Calculations on c-BP (+1.5% axial strain in the [111] direction) with PET-OMat-S (machine-learned potential) yield a lowest optical phonon at the zone centre (negative if imaginary) of 780.2 cm⁻¹.

Calculations on tetragonal Li2BaSrBr6 in #123 with PET-MAD-S 1.6 (machine-learned potential) yield a lowest optical phonon at the zone centre (negative if imaginary) of -56.02 cm⁻¹.

Calculations on InNbO4 in P2/c with PBEsol yield a lowest optical phonon at the zone centre (negative if imaginary) of 115.9 cm⁻¹, a mean electronic relative permittivity of 5.295 and a long-wavelength refractive index (mean over directions) of 2.301.

With PBE+D3(BJ), we obtain for CdI2-type PtSe2 (-1.2% axial strain in the [1-100] direction) a lowest optical phonon at the zone centre (negative if imaginary) of 158.1 cm⁻¹.